Calculated properties

Crystal; System; Functional; Remark; C-Zr distance at the transition state (a bond that the reaction forms) [Å]; Al-F distance at the transition state (a bond that the reaction forms) [Å]; Al-C distance at the transition state (a bond that the reaction breaks) [Å]; Lower bound on the transition state's imaginary frequency [cm-1]
fluorinated m-ZrO₂(-111) with 18.0 F/nm²; "ligand transfer F* + AlCl(CH3)2 → CH3* + AlFCl(CH3), which hands CH3 to a top Zr atom (originally bonded to 5 F and 3 O; already with 2 CH3 in place of as many F), 1.33 nm² surface cell"; r2SCAN+rVV10; "the starting surface has a lower form; the surface is metastable, as it has a lower form"; 2.34; 1.75; 2.76; 144